Simulation summary

BaZrO3(110)/La2Zr2O7(110) heterostructure; r2SCAN+rVV10 with HSE06 band edges; valence band lineup (BaZrO3 measured from La2Zr2O7) 0.114 eV; conduction band lineup (BaZrO3 measured from La2Zr2O7) -0.754 eV